We ran DFT-PBE on Heusler Pd₂TiAl (Fm3̄m) and found that its average volume per atom is 15.3 A^3/atom.